* hydroxylated monoclinic ZrO2(-111), with 4.5 bridging OH per nm², Cl atom (bonded to Zr of the surface; accepting 2 H bonds from O) of reacted SOCl2 (split into OS (on O and Zr), HCl (with H from the slab, on Zr) and Cl (on Zr)), coverage 0.75 per nm²: PBEsol ΔSCF on r²SCAN+rVV10 geometries (remark: its lab check passed, but had no case like this; other products may be lower) core-level Cl 2p3/2 binding energy (from the vacuum level of the adsorbate-free surface, calibrated to one measured line) 202.29 eV